DFT results

Crystal & Space group & Method & Remark & Highest-frequency Γ mode without LO–TO splitting [cm^-1] \\
\hline
Zn3PI3 & Pm & r²SCAN+D4 & without LO-TO splitting & 385 \\